DFT results

[r²SCAN+rVV10//rev-vdW-DF2] reaction CH3CH2OH* → CH3CH2O* + H* on Rh(111) precovered with 1.3 hfac per nm², 1.57 nm² cell, hfac: hexafluoroacetylacetonate (remark: the same calculation in rev-vdW-DF2 missed its lab check on clean surfaces' barriers; the slab's lower magnetic state isn't used): activation barrier from the adsorbed reactant = 1.18 eV, reverse activation barrier from the separately adsorbed products = 1.22 eV
[rev-vdW-DF2] bond-breaking step H2O* → OH* + hydrogen adatom on iridium (111) with a preadsorbed CH2CHCH2 density of 2.9 nm⁻², periodic surface cell of 1.03 square nanometres (remark: this method missed its lab check on clean surfaces' barriers): activation barrier from the adsorbed reactant = 0.60 eV, reverse activation barrier from the separately adsorbed products = 0.66 eV